Computed values

Compound, Symmetry, System, Method, Result
Ba₄Ir₂O₉, P6₃/mmc, "double counting: following, bands: r2scan, kelvin: 600", "r2SCAN+DMFT at 600 K, paramagnetic", DMFT gap in the paramagnetic phase 0.0 eV; DMFT local moment m_loc on long timescales 0.70 Bohr magnetons; DMFT instantaneous local magnetic moment 1.549 Bohr magnetons
Ti₃C₂H, R3m, -, DFT (r2SCAN), compression modulus 192 GPa
pyrochlore Tl₂Pt₂O₇, -, -, DFT (r2SCAN), compression modulus 199 GPa
La₄Zn₂O, I4/mmm, -, DFT (r2SCAN), average volume per atom 27.0 Å³/atom
KAg₄F₅, I4/m, -, hybrid DFT (HSE06), calculated E_gap 1.95 eV
TiV₂O₄, Fd3̄m, -, hybrid DFT (HSE06), largest site-resolved magnetic moment 2.15 Bohr magnetons; magnetization 0.00 T; magnetic energy difference ΔE = E_other − E_FM (lowest-energy other order) -156 meV per magnetic atom
L11 NiCu, R3̄m, -, anisotropic Eliashberg theory in PBEsol, critical temperature within the anisotropic Migdal–Eliashberg formalism 0.0 K
NaLiS, P4/nmm, (101) surface, DFT (r2SCAN), γ_surf 0.46 J/m2
BaLaMgRuO6, I-4, -, r2SCAN+rVV10, average volume per atom 12.5 Å³/atom
BiNi₄O₈ (011̄5), R3̄m, -, DFT (r2SCAN), γ_surf 0.64 J/m2
Fe₅Co₆Ge, Immm, -, DFT (r2SCAN), total magnetic moment per atom 2.12 μB per atom
MnCo₅Zn₄, P4/mmm, -, DFT (r2SCAN), crystal density 8.45 g/cc; signed distance to the hull of all other phases (positive above) 116 meV per atom; E_coh 3.25 eV/atom; total DOS at the Fermi energy 0.54 per eV per atom
CaNiGe, P4/nmm, -, DFT (r2SCAN), E_f -0.57 eV/atom
ZrTaN, P4/nmm, -, DFT-PBEsol, logarithmically averaged phonon energy ħω_log 21.6 meV; intrinsic London penetration depth 45 nm; ξ_clean 538 nm; superconducting gap variation over the Fermi surface 181 %; λ⟨ω²⟩ 505 meV²
Ni₂PbGe, Pbcm, -, DFT (r2SCAN), total magnetic moment per atom 0.00 μB per atom
Sc₂Cr₂O₇, C2/m, -, r2SCAN+U, modulus of elasticity in shear 56 GPa; elastic modulus 150 GPa
ZrTi4N, C2/c, -, "PBEsol+DMFT at 600 K with a fixed double counting, paramagnetic", DMFT gap in the paramagnetic phase 0.0 eV; DMFT mass enhancement 1.17; DMFT electronic specific heat coefficient per formula unit 11.5 mJ/(mol K²); highest DMFT-calculated instantaneous local moment along the quantization axis 1.62 Bohr magnetons; maximum single-axis long-lived local moment of the paramagnetic phase from DMFT 0.12 Bohr magnetons
BaMn₂Ru₄O₁₁, C2/c, -, hybrid DFT (HSE06), calculated direct gap E_g^dir 0.23 eV
InV₂O₅, Cmcm, -, r2SCAN+U, modulus of elasticity in shear 65 GPa; elastic modulus 174 GPa
MgFeGaO4, Imma, -, r2SCAN+U, compression modulus 179 GPa
h-TiAl₂, -, -, r2SCAN with the coupling to phonons, Sommerfeld constant γ from r2SCAN 2.95 mJ/(mol K²)
La₂NCl, R3̄m, -, the RPA on the bulk modulus (on r2SCAN's orbitals), random phase approximation (RPA) bulk modulus B 81.4 GPa
BaSn₂Cl₆, C2/m, -, hybrid DFT (HSE06), calculated E_gap 3.98 eV
manganese gallium nitride, Pm3̄m, -, DFT (r2SCAN), compression modulus 110 GPa
Fe₅Co₄Ge (401), C2/m, -, DFT (r2SCAN), γ_surf 2.55 J/m2
V₁₂FeGe₃ (001), Pmmm, -, DFT (r2SCAN), γ_surf 2.35 J/m2
sodium indate, R3̄m, -, r2SCAN+rVV10, modulus of elasticity in shear 66 GPa; elastic modulus 165 GPa
V₈Cr (211), I4/mmm, -, DFT (r2SCAN), γ_surf 2.72 J/m2
SrAu₂SnS₄, I222, -, hybrid DFT (HSE06), calculated direct gap E_g^dir 2.04 eV
Sr₂Fe₂Sn₂N, C2/m, -, r2SCAN+DMFT at 600 K with a fixed double counting, relative DMFT spectral weight of the magnetic ions at the poorer gap edge (taken as 0 for no gap or a gap set by a wide band) 0.00 %; mean long-time local moment on iron in dynamical mean-field theory 1.01 Bohr magnetons
Sc₂Ti₃Si₄, Pnma, -, DFT (r2SCAN), crystal density 3.88 g/cc; signed distance to the hull of all other phases (positive above) 8 meV per atom; E_coh 5.39 eV/atom; total DOS at the Fermi energy 0.75 per eV per atom
Ba₆N₃Br₂F, P3̄m1, -, "diffusion Monte Carlo on cohesion (with LDA's fixed nodes, against r2SCAN)", DMC correction to the cohesive energy -0.03 eV/atom